Task: estimate the r2SCAN+rVV10 result for C7H4OBr2 (space group P21/m).
Answer: 2p orbital population per C atom (occupied states) 2.7, C 2p-band center vs. VBM (occupied states) -5.62 eV, 1s orbital population per H atom (occupied states) 0.7, H 1s-band center vs. VBM (occupied states) -5.99 eV, 2p orbital population per O atom (occupied states) 4.6 and O 2p-band center vs. VBM (occupied states) -3.32 eV

Task: estimate the r2SCAN result for Cu5Al (space group Amm2).
Answer: 3d orbital population per Cu atom (occupied states) 9.8, mean energy of the filled copper 3d states measured from the Fermi level -3.28 eV, 3p orbital population per Al atom (occupied states) 2.8 and mean energy of the filled aluminum 3p states measured from the Fermi level -4.32 eV

Q: What does r2SCAN give for trigonal K₃O₆Os₂Rb (space group P3̄, no. 147)?
A: The 4p orbital population per Rb atom (occupied states) is 6.0, the Rb 4p-band center vs. VBM (occupied states) is -10.74 eV, the 3p orbital population per K atom (occupied states) is 6.0, the K 3p-band center vs. VBM (occupied states) is -13.75 eV, the 5d orbital population per Os atom (occupied states) is 5.6 and the Os 5d-band center vs. VBM (occupied states) is -3.73 eV.

Task: estimate the r2SCAN result for orthorhombic PtSSb (space group Pca2₁, no. 29).
Answer: 5d orbital population per Pt atom (occupied states) 8.8, mean energy of the filled platinum 5d states measured from the Fermi level -3.92 eV, 5s orbital population per Sb atom (occupied states) 1.7, mean energy of the filled antimony 5s states measured from the Fermi level -9.80 eV, 5p orbital population per Sb atom (occupied states) 2.9 and mean energy of the filled antimony 5p states measured from the Fermi level -4.41 eV

Q: What does r2SCAN+rVV10 give for orthorhombic C₆H₁₀O₂S (space group Pnma, no. 62)?
A: The 3p orbital population per S atom (occupied states) is 1.8 and the S 3p-band center vs. VBM (occupied states) is -5.87 eV.

Q: What does r2SCAN+rVV10 give for monoclinic C₁₀H₇Br₅O₂ (space group Cc, no. 9)?
A: The 4p orbital population per Br atom (occupied states) is 4.9 and the Br 4p-band center vs. VBM (occupied states) is -2.38 eV.

Task: estimate the r2SCAN result for orthorhombic AlAuLa (space group Pnma, no. 62).
Answer: 5d orbital population per La atom (occupied states) 2.3, mean energy of the filled lanthanum 5d states measured from the Fermi level -2.28 eV, 4f orbital population per La atom (occupied states) 0.2, mean energy of the filled lanthanum 4f states measured from the Fermi level -1.82 eV, 5d orbital population per Au atom (occupied states) 9.5 and mean energy of the filled gold 5d states measured from the Fermi level -5.12 eV

Task: estimate the r2SCAN+rVV10 result for orthorhombic AsCl₃F₆S (space group P2₁2₁2₁, no. 19).
Answer: 4s orbital population per As atom (occupied states) 0.6, As 4s-band center vs. VBM (occupied states) -8.91 eV, 4p orbital population per As atom (occupied states) 0.9, As 4p-band center vs. VBM (occupied states) -5.10 eV, 3p orbital population per S atom (occupied states) 2.6 and S 3p-band center vs. VBM (occupied states) -4.73 eV

Task: estimate the r2SCAN result for orthorhombic BaCuLaSi₃ (space group Fmmm, no. 69).
Answer: 3d orbital population per Cu atom (occupied states) 9.7, mean energy of the filled copper 3d states measured from the Fermi level -3.43 eV, 3p orbital population per Si atom (occupied states) 3.2 and mean energy of the filled silicon 3p states measured from the Fermi level -2.99 eV

Task: estimate the r2SCAN result for monoclinic InNb (space group P2₁/m, no. 11).
Answer: 4d orbital population per Nb atom (occupied states) 4.3, mean energy of the filled niobium 4d states measured from the Fermi level -1.79 eV, 5s orbital population per In atom (occupied states) 1.0, mean energy of the filled indium 5s states measured from the Fermi level -6.61 eV, 5p orbital population per In atom (occupied states) 2.1 and mean energy of the filled indium 5p states measured from the Fermi level -3.46 eV

Q: What does r2SCAN+rVV10 give for monoclinic C₄H₁₂N₂O₁₃Si₆ (space group C2/c, no. 15)?
A: The 2p orbital population per C atom (occupied states) is 2.9, the C 2p-band center vs. VBM (occupied states) is -4.87 eV, the 2p orbital population per O atom (occupied states) is 5.2 and the O 2p-band center vs. VBM (occupied states) is -3.27 eV.

Task: estimate the r2SCAN+rVV10 result for tetragonal Cl₆CuHRb₂ (space group I4/mmm, no. 139).
Answer: 3p orbital population per Cl atom (occupied states) 5.5 and Cl 3p-band center vs. VBM (occupied states) -1.56 eV